With r2SCAN molecular dynamics, we obtain for one impact of a neutral 50 eV Xe atom on Cl-terminated Si(100)-(2×1) (one Cl per dimer atom) (incident along the normal, on a line that passes 1.91 Å from Si 1.2 Å below the top and 0.14 Å from Si 2.5 Å below the top, slab at 0 K, at the moment of the greatest force on the projectile) (remark: one trajectory, not a mean) a net force on the projectile of 23.9 eV/Å, a distance between the projectile and the nearest Si atom of 1.89 Å and a kinetic energy E_kin of the bombarding particle of 24.90 eV.